compound  case  method  remark  ¹⁷O C_Q [MHz]  EFG asymmetry parameter η
amorphous form of InGaZnO<sub>4</sub>  O atom (of a hydroxyl; neighbours Ga at 1.89 Å (which has 5 O), In at 2.09 Å (5 O); H at 1.013 Å; 1.01 Å from the defect) at an O vacancy holding two H (charge +2; as one H on metal and a hydroxyl; the missing O was bonded to 2 In and 1 Zn; nearest metals In at 2.0 Å, In at 2.3 Å, Zn at 2.7 Å, Ga at 3.4 Å and Ga at 3.6 Å)  LAK on r²SCAN geometries  such values missed their lab check; a learned potential made the glass; the structure isn't a minimum in HSE06; the sign means little, as η is near 1  -3.67  0.92